First-principles data

Formula  Space group  Case  Theory  Result
orthorhombic Mo₃TiSe₈  Pmm2  Sb at the Se position (SbSe) (site 3 of 4), substituted fraction x = 1/16  r2SCAN+rVV10  lattice constant a 3.360 Å; b-axis length 12.77 Å; lattice parameter c 5.857 Å; avg. dopant–NN distance (3 neighbors) 2.736 Å; volumetric strain based on volume per atom 0.203 %
trigonal RhBa₆Sb₂  P31m  -  GGA-PBEsol  lattice constant a 8.908 Å; lattice parameter c 4.816 Å
rhombohedral La₂AsBi  R3̄m  S at the Bi position (SBi), substituted fraction x = 1/7  r²SCAN  lattice constant a 4.499 Å; lattice parameter c 22.20 Å; avg. dopant–NN distance (6 neighbors) 3.177 Å; volumetric strain based on volume per atom -2.244 %
zinc blende LiCl  -  -  r²SCAN  lattice constant a 5.467 Å
trigonal Ta₂LaBa₃O₉  P3̄m1  Ti at the Ta position (TiTa), substituted fraction x = 1/6  r²SCAN  lattice constant a 5.963 Å; lattice parameter c 7.536 Å; avg. dopant–NN distance (6 neighbors) 2.048 Å; volumetric strain based on volume per atom -0.416 %
rhombohedral RhRu₅  R32  -  r²SCAN  lattice constant a 4.683 Å; lattice parameter c 12.81 Å
trigonal ordered TaWS₃.₅Te₀.₅  P3m1  -  r2SCAN+D3(BJ)  lattice constant a 3.287 Å; lattice parameter c 25.06 Å
triclinic ordered Sn₀.₃₁₂₅Ge₀.₃₁₂₅Si₀.₃₇₅  P1  In at the Sn position (InSn) (site 1 of 5), substituted fraction x = 1/10  r²SCAN  lattice constant a 4.076 Å; b-axis length 7.235 Å; lattice parameter c 14.23 Å; avg. dopant–NN distance (4 neighbors) 2.596 Å; volumetric strain based on volume per atom -0.394 %